{"compound": "AlInGa6Te6Se2", "space_group": "Cm", "method": "r²SCAN+D3(BJ)", "remark": "doubtful: it includes the strain energy of another functional's geometry", "InGa₃Te₃Se–AlGa₃Te₃Se mixing energy (P3m1 endmembers as reference) [meV per atom]": -4.833}